Simulation summary

B2 AuZn, (111) slab, terminated by a half-occupied layer of Zn over Au by r2SCAN → γ_surf 1.00 J/m2
InIrO4 (P21/c), (11-1) slab, terminated by O over O and O by r2SCAN → γ_surf 1.10 J/m2
Er3CuSnS7 (P63), (11-20) slab, terminated by a half-occupied layer of Cu2Sn2S2 over ErS2 by r2SCAN → γ_surf 0.83 J/m2
beta-FeSe (P4/nmm), (001) slab, terminated by Se over 2 Fe by r2SCAN+rVV10 → γ_surf 0.18 J/m2
MnFeAl2 (I4/mmm), (101) slab, terminated by a half-occupied layer of Mn over Al by r2SCAN → γ_surf 2.02 J/m2
Sc2Al (P63/mmc), (11-20) surface, ending in Sc2Al over Sc2Al by r2SCAN → γ_surf 1.28 J/m2
Eu4As2O (I4/mmm), (101) surface, ending in half a plane of EuO over Eu by r2SCAN+rVV10 → γ_surf 0.83 J/m2
TiBi (P63/mmc), (0001) slab, terminated by a half-occupied layer of Bi over Ti by r2SCAN → γ_surf 1.32 J/m2